Simulation summary

monoclinic cupric fluoride (0 0 1) surface, thickness t = 7.0 Å
functional: RPBE
workfunction: 7.1 eV

Sb3TeSe2 [P-3m1], P substituting for Te, 1 in 8
functional: PBE+D3(BJ)
cell parameter a: 4.141 Å
lattice constant c: 22.42 Å
doped-site bond distance d_avg, averaged over the 6 nearest neighbours: 2.946 Å
atomic volume change ΔΩ/Ω_0: -1.253 %